r2SCAN meta-GGA run on CrTi6S12 in C2/m finished: avg. Bader charge (Cr) = 1.33 e, avg. Bader charge (Ti) = 1.80 e, avg. Bader charge (S) = -1.01 e
r2SCAN meta-GGA run on Ce2Ni2Sn in Immm finished: avg. Bader charge (Ce) = 1.25 e, avg. Bader charge (Ni) = -0.81 e, avg. Bader charge (Sn) = -0.88 e
r2SCAN meta-GGA run on InCrS2 in Cm finished: avg. Bader charge (In) = 0.62 e, avg. Bader charge (Cr) = 1.41 e, avg. Bader charge (S) = -1.01 e
r2SCAN meta-GGA run on Na3BiO3 in I-43m finished: avg. Bader vol. (Na) = 8.8 Å3, avg. Bader vol. (Bi) = 27.8 Å3, avg. Bader vol. (O) = 18.9 Å3
r2SCAN meta-GGA run on Mg7Ag3 in C2/m finished: ε″ (interband, 3 eV) = 4.9, ε″ (interband, 5 eV) = 0.99
r2SCAN+rVV10 shifted to the HSE06 gap run on C28H40Cl4N2Nb in P1 finished: computed excess of the optical onset over the energy gap = 0.92 eV, direct-transition absorption onset at α = 10 × 10⁴ cm⁻¹ = 2.42 eV, coefficient of direct absorption for 589 nm light = 0.28 per μm, theoretical maximum power conversion efficiency of a 0.5 μm thick solar cell from direct absorption = 7.0 %
r2SCAN meta-GGA run on Y2PdSi3 in Fmmm finished: ε″ (interband, 3 eV) = 15, ε″ (interband, 5 eV) = 7.8
r2SCAN+U run on Ca3MgFe2(CO3)6 in P-1 finished: net magnetization = 0.00 Bohr magnetons per atom
HSE06 hybrid DFT run on CsSiHTeSe in Cm finished: computed smallest direct band-gap energy Eg,dir = 2.08 eV, computed SOC-corrected band gap = 1.89 eV, computed Eg^dir (with SOC) = 2.06 eV
r2SCAN+rVV10 run on BaCuCrTe3 in Cmcm finished: avg. Bader charge (Ba) = 1.37 e, avg. Bader charge (Cu) = 0.17 e, avg. Bader charge (Cr) = 1.04 e, avg. Bader charge (Te) = -0.86 e
r2SCAN meta-GGA run on CoNiSb in P4/nmm finished: net magnetization = 0.00 Bohr magnetons per atom
r2SCAN meta-GGA run on ScCo4Sn4Ge2 in I-42m, 119Sn Mössbauer spectrum finished: isomer shift at Sn nuclei (CaSnO3 or SnO2 standard) = 1.90 mm/s, Sn quadrupole splitting = 2.00 mm/s, Sn-site Vzz = -23.9 ×10²¹ V/m², EFG asymmetry parameter η at the Sn site = 0.26
r2SCAN meta-GGA run on Sc2MoFe3 in P63/mmc finished: shortest Fe–Fe distance = 2.47 Å, minimum molybdenum–iron bond distance d_min = 2.55 Å, minimum scandium–iron bond distance d_min = 2.92 Å
r2SCAN meta-GGA run on LaYAuZn in F-43m finished: absorption cross section per unit volume of a small sphere in water from 400 to 700 nm = 24 μm²/μm³, absorption cross section per unit volume of a small sphere in water from 700 to 1350 nm = 6.6 μm²/μm³
r2SCAN meta-GGA run on MnRu3Al4 in I4/mmm (remark: metallic, and in good metals electrons carry most of the heat) finished: K/G = 1.55, speed of sound (longitudinal) = 6.93 km s⁻¹, shear sound velocity = 4.08 km s⁻¹, average elastic wave velocity vm = 4.53 km s⁻¹, characteristic Debye temperature Θ = 567 K, minimum lattice thermal conductivity = 1.5 W m-1 K-1
r2SCAN+rVV10 run on Rb3U3TiS8 in R-3m finished: net magnetization = 0.60 Bohr magnetons per atom